Calculated properties

compound & space group & case & method & remark & ¹³⁹La Fermi contact hyperfine coupling [MHz] & axial component T of the ¹³⁹La A-tensor (A∥ = a$_{iso}$ + 2T) [MHz] \\
\hline
hexagonal lanthanum sesquioxide & P-3m1 & nitrogen on the oxygen site complexed with silicon on the lanthanum site, charge -1, spin 1/2, on the O site with 4 La at a mean 2.39 Å, about C1 symmetry, nucleus: La with 7 O at 2.32 to 2.79 Å, 3.86 Å from the atom with the most spin & HSE & this charge is never the stable one; the cell is far too small for this state; the isotropic part lacks core polarization & 22.3 & -0.35 \\